Computed values

Calculations on AuIn2 (space group Fm-3m) with LDA yield a mean density of states in a window of roughly ±0.4 eV centred on E_F of 0.308 states/eV per atom. With r2SCAN+SOC, we obtain for Be17Hf2 (space group R-3m) a mean density of states in a window of roughly ±0.4 eV centred on E_F of 0.149 states/eV per atom.